First-principles data

The (100) facet of LaRhNiSnSb in P4/nmm, tetragonal (4.4 Å film) was studied in HSE06, where its density of states within about 0.2 eV of the Fermi energy equals 0.491 states/eV per atom.

The (010) facet of Mg2PtPd3 in Cmmm, orthorhombic (18.2 Å film) was studied in PBEsol, where its density of states within about 0.2 eV of the Fermi energy equals 0.547 states/eV per atom.

ScPdAg in Cmcm, orthorhombic was studied in MS-B86bl, where its density of states within about 0.2 eV of the Fermi energy equals 0.464 states/eV per atom.

A (110) surface slab of Y8RuCu2 (about 10 Å thick (on the ordered crystal's own axes), with Lu for the outermost Y) was studied in HSE06, where its density of states within about 0.2 eV of the Fermi energy equals 0.607 states/eV per atom, its spin polarization ratio near the Fermi energy equals -6.05 % and its largest local magnetic moment (spin contribution) equals 0.230 μ_B.

The (010) facet of Y3GaSe2 in Immm, orthorhombic (5.7 Å film) was studied in HSEsol, where its density of states within about 0.2 eV of the Fermi energy equals 0.270 states/eV per atom.

A (0001) surface slab of NbNi3 (about 13 Å thick, with Ti for the outermost Nb) was studied in HISS, where its density of states within about 0.2 eV of the Fermi energy equals 0.159 states/eV per atom.

Within HLE17, Ag2SnSe3 in Imm2 is found to have a density of states within about 0.2 eV of the Fermi energy of 0.053 states/eV per atom.

Within PBEsol, the (010) facet of BaPd2Al5 in Immm, orthorhombic (18.3 Å film) is found to have a density of states within about 0.2 eV of the Fermi energy of 0.421 states/eV per atom.